Simulation summary

PBE+U gives orthorhombic Hg2CoF6 (#58) a volume of 15.6 A^3/atom. PBE+D3 predicts that Sn3ZnO4 (Pmm2) (+2% biaxial strain in the (001) plane) has a calculated smallest valence-to-conduction band gap at the same k-point of 1.865 eV. optB88-vdW predicts that hexagonal NbWMo2S8 (#187) (remark: doubtful: it includes the strain energy of another functional's geometry) has an enthalpy of formation of -1.14 eV atom⁻¹. PBE predicts that monoclinic CoNiGeSi (#6) has a volume of 12.8 A^3/atom.